Computed values

Q: What does PET-MAD-S 1.6+D3(BJ) (machine-learned potential) give for hexagonal Ga2SeTe (P-6m2) (P-6m2 order with 35% unlike pairs)?
A: The total energy with respect to the P-6m2 configuration with 30% unlike-atom pairs is 1.288 meV per atom.